Simulation summary

Formula & Space group & Functional & Result \\
\hline
LuAP (LuAP) & - & DFT-r2SCAN & electron effective mass along a 0.75 m0; m$_{e}$*[001] 0.76 m0; electron effective mass along the b axis 0.82 m0 \\
AmAlSrO$_{4}$ & No. 107 & DFT-r2SCAN & m$_{n}$* parallel to the (001) plane 8.5 m0 \\
PuCsSiS$_{4}$ & No. 2 & r²SCAN+rVV10 & electron effective mass along an axis tilted 5 degrees from [1$\bar{1}$0] 3.3 m0 \\
NaCaScF6 & P42nm & DFT-r2SCAN & m$_{n}$* parallel to the (001) plane 18 m0; m$_{e}$*[001] 42 m0 \\
Cs3ThF7 & Cm & DFT-r2SCAN & electron effective mass along the b axis 0.57 m0; m$_{e}$* at 9° from c 0.60 m0; m$_{n}$* at 9° to the bc-plane normal 0.70 m0 \\
HfGa$_{2}$MgO$_{6}$ & No. 146 & DFT-r2SCAN & m$_{n}$* parallel to the (001) plane 0.40 m0; m$_{e}$*[001] 0.39 m0 \\
Li4CoO4 & P-1 & r²SCAN+U & electron effective mass along an axis tilted 17 degrees from [01$\bar{1}$] 24 m0; effective mass of electrons at an angle of 10° to the crystallographic a axis 35 m0 \\
C11H11ClN4O2 & Cc & r²SCAN+rVV10 & electron effective mass along the b axis 1.2 m0; m$_{n}$* at 8° to the bc-plane normal 4.0 m0; m$_{e}$* at 8° from c 19 m0 \\
rhombohedral Li3Er3SnS8 & R-3m, rhombohedral & DFT-r2SCAN & m$_{n}$* parallel to the (001) plane 0.26 m0; m$_{e}$*[001] 0.73 m0 \\
Sr$_{6}$Te$_{5}$ & No. 12 & r²SCAN+rVV10 & electron effective mass along an axis tilted 13 degrees from [10$\bar{1}$] 0.50 m0; electron effective mass along an axis tilted 13 degrees from [101] 0.52 m0; electron effective mass along the b axis 0.59 m0 \\
C7H6AgN5 & P21/c & r²SCAN+rVV10 & electron effective mass m* parallel to the reciprocal axis a* 0.91 m0; m$_{e}$*[001] 1.6 m0; electron effective mass along the b axis 5.3 m0 \\
Ag2BeGeS4 & I-4 & DFT-r2SCAN & m$_{n}$* parallel to the (001) plane 0.26 m0; m$_{e}$*[001] 0.26 m0 \\